Crystal, Symmetry, Case, Method, 50% thermal conductivity accumulation frequency [cm^-1], 90% thermal conductivity accumulation frequency [cm^-1]
palladium cobaltate delafossite, -, at 600 kelvin, r2SCAN+U, 128, 305
Ca6Al7O16, I-43d, at 300 K, DFT-r2SCAN, 61, 107
barium manganese vanadium oxide (BaMn2V2O8), #142, at 600 kelvin, r2SCAN+U, 50, 246
calcium orthostannate, #74, at 600 kelvin, DFT-r2SCAN, 66, 204
MgMnP4O12, #15, at 300 kelvin, r2SCAN+U, 58, 256
β-cadmium oxalate, -, at 300 kelvin, DFT-r2SCAN, 57, 129
CaCrO(AsO4), #15, at 600 kelvin, r2SCAN+U, 77, 417
wurtzite magnesia, #186, at 600 kelvin, DFT-r2SCAN, 187, 354
pseudowollastonite-type barium germanate, -, at 300 kelvin, DFT-r2SCAN, 41, 112
KBiO2, C2/c, at 300 K, DFT-r2SCAN, 33, 265
CdZnSn2As4, I-4, at 300 K, r2SCAN+rVV10, 32, 79
PbFCl-type barium fluoride bromide, -, at 300 kelvin, r2SCAN+rVV10, 55, 106